Computed values

* orthorhombic Ca2BiNbO6 (calcium bismuth niobium oxide) (Cmc21): r²SCAN electron effective mass 0.95 mₑ
* tetragonal intermetallic Ba2CaPd3Bi4 (P-4m2): r²SCAN+rVV10 elastic shear modulus 20.3 GPa, Young modulus 54.6 GPa, Poisson ratio 0.34, crystallographic density D_x 8.65 g cm⁻³, hydrostatic bulk modulus 58.3 GPa, universal anisotropy factor A_U 0.20